DFT results

- K2MgH4 (space group I4/mmm, No. 139), Cu replacing Mg (CuMg): r²SCAN with HSE06 band edges (remark: further charges may be stable) charge-state transition level (+3/+2) referenced to the VBM 0.63 eV, charge-state transition level (+3/+2) under the CBM 3.88 eV, charge-state transition level (+2/+1) referenced to the VBM 0.74 eV, charge-state transition level (+2/+1) under the CBM 3.78 eV, charge-state transition level (+1/0) referenced to the VBM 2.42 eV, donor ionization energy (+1/0) 2.09 eV